MS-B86bl gives ZrV3P2 (I4mm) a formation energy of -0.89 eV/atom.

PBEsol gives Hf<sub>3</sub>Pd<sub>2</sub>Zn (No. 99) a formation energy of -0.50 eV/atom.

LDA gives Ba<sub>2</sub>SrNAs (No. 123) a formation energy of -1.10 eV/atom.

LDA gives SnGeSb<sub>2</sub>Se<sub>5</sub> (No. 160) a formation energy of -0.29 eV/atom.